First-principles data

| crystal | space group | system | functional | remark | result |
|---|---|---|---|---|---|
| La2Ni3MnSi4 | P-4m2, #115 | - | r²SCAN | - | formation energy from the elements -0.74 eV/atom |
| TiCoCu | I4mm | - | TM | - | electronic DOS in a window of about ±0.2 eV centered on the Fermi energy 0.696 states/eV per atom; ⟨vF⟩ 2.316 10⁵ m/s; spin polarization near the Fermi level -43.90 %; largest local magnetic moment (spin contribution) 0.914 μB |
| Ba2ZnCd | Imm2 | - | HSE06 | - | V/N 35.7 Å³ per atom |
| ZrWGe | P4/nmm, #129 | - | PBEsol | - | formation energy from the elements -0.49 eV/atom |
| Ag2CO3 | P21/m | +2% uniaxial strain along [001], other dimensions held | PBEsol | doubtful: it relaxed to a cell whose proportions differ from the given one's by over 8% | orientationally averaged effective hole mass (harmonic average) 1.099 m₀; ΔE vs. the undeformed cell 1.385 meV atom⁻¹; σ (uniaxial, tension positive) 2.188 GPa |
| C14H24Pb2 | C2/m | - | rVV10 | - | formation energy from the elements 0.02 eV/atom |
| CsHg | P-1, #2 | - | HISS+SOC | - | V/N 49.9 Å³ per atom |
| C6Cl3F3 | C2/c | - | r2SCAN+D3(BJ) | - | electron band mass 0.67 m₀ |
| BaB6 | Pm-3m, #221 | - | HSE06 | - | B0 152 GPa |